Task: estimate the DFT-PBEsol result for Ba2Ca2Ag4Te3SF4 (I4mm).
Answer: energy of mixing from BaCaAg2Te2F2 and BaCaAg2S2F2 in the P4mm structure 19.58 meV/atom

Task: estimate the DFT-HSE06 result for BaCaAg2TeSF2 (Imm2) (remark: doubtful: the cell and its end members may not have kept one structure).
Answer: energy of mixing from BaCaAg2Te2F2 and BaCaAg2S2F2 in the P4mm structure 23.53 meV/atom